Q: What does binary-encounter-Bethe (BEB) theory on Hartree-Fock orbitals with an ωB97M-V threshold give for gaseous InH3(NH3) (name: amminetrihydridoindium) (remark: this method missed its lab check)?
A: The σ_max (total electron-impact ionization) is 8.63 Å².

Q: What does binary-encounter-Bethe (BEB) theory on G0W0 levels//ωB97X-D3(BJ) give for gaseous InH (name: indium monohydride) (remark: this method missed its lab check)?
A: The σ_max (total electron-impact ionization) is 5.50 Å².

Q: What does binary-encounter-Bethe (BEB) theory on Hartree-Fock orbitals with an ωB97M-V threshold give for gaseous GaH3(NMe3) (name: trihydrido(trimethylamine)gallium) (remark: this method missed its lab check)?
A: The σ_max (total electron-impact ionization) is 14.4 Å².

Task: estimate the binary-encounter-Bethe (BEB) theory on G0W0 levels//ωB97X-D3(BJ) result for gaseous TaMe2 (name: dimethyltantalum) (remark: not checked against measurements).
Answer: σ_max (total electron-impact ionization) 14.0 Å² and electron energy at which the ionization cross section peaks 60 eV